Simulation summary

We ran DFT (r2SCAN) on BaAs2O6 (P-31m) and found that its shear modulus is 59 GPa and its Young's modulus is 151 GPa.
When LiPd2 (R-3m) is calculated with rev-vdW-DF2, the density is 8.57 g/cm³, the energy above competing phases is 85 meV/atom and the states at Fermi level is 0.60 per eV per atom.
We ran r2SCAN, for one domain at 0 K on LiAl2TaN4 (Pmn21) and found that its size of the longitudinal piezoelectric coefficient d along c is 9.4 pC/N.
When BaZnF4 (100) (P21/c) is calculated with DFT (r2SCAN), the ionization potential is 8.1 eV.
We ran r2SCAN+rVV10 on Sn3SbAs2 (I4/mmm) and found that its shear modulus is 38 GPa and its Young's modulus is 96 GPa.
We ran DFT (r2SCAN) on La2MoO6 (102) (I41/acd) and found that its surface energy is 0.8 J/m2.
When NiGeTe (P213) is calculated with DFT (r2SCAN), the magnetic moment is 0.0 μB/atom.
When the (010) surface of Cu2Hg3Ga2S2Cl6 (C2/c) is calculated with DFT (r2SCAN), the ionization potential is 5.1 eV.
When SrMg(TeO3)2 (Pnma) is calculated with r2SCAN, from the elastic constants, the longitudinal sound speed of a polycrystal is 3.50 km/s, the shear sound speed of a polycrystal is 2.01 km/s and the Debye temperature from the elastic constants is 252 K.
We ran DFT (r2SCAN) on the (411) surface of La2SiP2O2 (Ibam) and found that its surface energy is 0.7 J/m2.
When Cr4O5S (P321) is calculated with r2SCAN+U, the formation energy is -2.0 eV/atom.
When a (001)-oriented surface of tetrarooseveltite (BiAsO4) is calculated with DFT (r2SCAN), the surface energy is 0.6 J/m2.
When In4Bi3 (P21/m) is calculated with r2SCAN+rVV10, the shear modulus is 20 GPa and the Young's modulus is 53 GPa.
When Li3Pb2Lu3Te8 (R-3m) is calculated with r2SCAN+rVV10, the shear modulus is 24 GPa and the Young's modulus is 59 GPa.
We ran DFT (r2SCAN) on Mg4Hg2CdGa (I4/mcm) (remark: with spin-orbit coupling) and found that its energy above competing phases is 41 meV/atom.
We ran DFT (r2SCAN) on NiBe7 (Fm-3m) and found that its bulk modulus is 142 GPa.